Simulation summary

1. GeSc$_{2}$Te$_{2}$S$_{2}$ [I$\bar{4}$m2]: PW91 (remark: doubtful: it includes the strain energy of another functional's geometry) energy of mixing from GeSc2Te4 and GeSc2S4 in the I-4m2 structure 125.0 meV/atom